Computed values

| formula | case | functional | remark | reaction barrier referenced to the separately adsorbed reactants [eV] |
|---|---|---|---|---|
| MoBr₄* + Zn* → MoBr₃* + ZnBr* over Mo(110) at an Zn precoverage of 14.3 per nm² | supercell area of 1.12 nm² | optB88-vdW//rev-vdW-DF2 | the same calculation in rev-vdW-DF2 missed its lab check on clean surfaces' barriers; the barrier may be too low, as DFT didn't follow the whole path; DFT didn't follow the whole path | 0.19 |
| reaction Ru(dmpd)2* + O* → Ru(CH3C(CH)CHC(CH2)CH3)(dmpd)* + OH* on Ru(0001) | dmpd: 2,4-dimethylpentadienyl | RPBE//rev-vdW-DF2 | a lower path, on which other bonds change too, may exist | 1.60 |